HISS predicts that the (001) face of Ta8Nb3 (#12) (slab thickness = 10.9 Å) has an electronic density of states near the Fermi level (within about 0.2 eV) of 0.955 states/eV per atom.
OFR2 gives Ti5Rh4Pt (#123) an electronic density of states near the Fermi level (within about 0.2 eV) of 1.121 states/eV per atom.
PBEsol predicts that a (0001) film of Co2AlGe2 (slab thickness of about 9 Å, indexed in the ordered cell, Ge atoms nearest the surface replaced with Ga) has an electronic density of states near the Fermi level (within about 0.2 eV) of 0.739 states/eV per atom.
WC predicts that the (101) face of MnAu4Ag (#123) (slab thickness = 12.5 Å) (remark: not the ground state) has an electronic density of states near the Fermi level (within about 0.2 eV) of 0.375 states/eV per atom and a largest single-site spin moment (m_max) of 4.065 μB.
HSE06 gives the (10-10) face of Nb2Co3Al (#194) (slab thickness = 4.2 Å) an electronic density of states near the Fermi level (within about 0.2 eV) of 0.490 states/eV per atom.
HISS gives a (110) film of YAu2In (around 7 Å in thickness) an electronic density of states near the Fermi level (within about 0.2 eV) of 0.355 states/eV per atom.
r2SCAN predicts that the (010) face of ZrTe2 (#12) (slab thickness = 5.8 Å) has an electronic density of states near the Fermi level (within about 0.2 eV) of 0.465 states/eV per atom.
WC gives the (100) face of SrVCoP2 (#119) (slab thickness = 3.8 Å) an electronic density of states near the Fermi level (within about 0.2 eV) of 1.060 states/eV per atom, a near-E_F spin polarization of -2.24 % and a largest single-site spin moment (m_max) of 1.735 μB.
r2SCAN predicts that the (010) surface of Ti3Ir2NiIn2Al (Amm2) (12.6 Å film) has an electronic density of states near the Fermi level (within about 0.2 eV) of 0.676 states/eV per atom.
r2SCAN+rVV10+SOC predicts that the (010) face of IrGaAl4 (#141) (slab thickness = 6.3 Å) has an electronic density of states near the Fermi level (within about 0.2 eV) of 0.452 states/eV per atom.
HSE06 predicts that the (010) face of Mg5Rh6Sn (#65) (slab thickness = 13.1 Å) (remark: doubtful) has an electronic density of states near the Fermi level (within about 0.2 eV) of 0.392 states/eV per atom.
PBEsol gives a (111) film of K2TcCl6 (thickness ≈ 11 Å, Rb substituted for the outermost K) an electronic density of states near the Fermi level (within about 0.2 eV) of 1.299 states/eV per atom.
HSE06 predicts that the (101) face of La3Ta2N6 (#139) (slab thickness = 4.0 Å) has an electronic density of states near the Fermi level (within about 0.2 eV) of 0.440 states/eV per atom.
PBEsol+SOC gives EuCd2Sb2 (P-3m1) an electronic density of states near the Fermi level (within about 0.2 eV) of 0.746 states/eV per atom, a largest single-site spin moment (m_max) of 6.571 μB and a largest single-atom μ_orb (magnitude) of 0.219 μB.
PBEsol predicts that the (101) face of ZrTa2Al4 (#139) (slab thickness = 8.4 Å) has an electronic density of states near the Fermi level (within about 0.2 eV) of 0.737 states/eV per atom.
r2SCAN predicts that the (010) face of Pd2AsTe (#14) (slab thickness = 6.4 Å) has an electronic density of states near the Fermi level (within about 0.2 eV) of 0.566 states/eV per atom.